Q: What does r2SCAN give for substitutional vanadium on an nickel site in a-Ni55W45 (site average) (remark: this method missed its lab check; a learned potential made the glass; only 1 site gave a value; sites were chosen for an easy hop of the host's atom)?
A: The Ea(vacancy hop) − Ea(Ni self-hop), from barrier difference minus vacancy binding is -0.17 eV.

Q: What does RPBE on r²SCAN geometries give for amorphous Ni50Zr50 with one Ni atom replaced by Sn (site average) (remark: the same calculation in r2SCAN missed its lab check; a learned potential made the glass; some hops differ from the host atom's; only 2 sites gave a value; sites were chosen for an easy hop of the host's atom)?
A: The Ea(vacancy hop) − Ea(Ni self-hop), from barrier difference minus vacancy binding is -0.46 eV.